With HSE06, we obtain for the N_O–Ca_Hf pair in monoclinic hafnia [P21/c, No. 14] (remark: the host may rearrange around Ca_Hf–N_O(+4); Ca_Hf–N_O(+4) may not be converged; the host may rearrange around Ca_Hf(0)) a binding energy (positive if they attract) (Ca_Hf(0) + N_O(+4) → Ca_Hf–N_O(+4)) of 1.86 eV. Calculations on N on O's site next to Sc on Zr's site in monoclinic ZrO2 [P21/c] with PBE0 (remark: the host may rearrange around N_O(+3)) yield a binding energy (positive if they attract) (N_O(+3) + Sc_Zr(-1) → N_O–Sc_Zr(+2)) of 1.17 eV.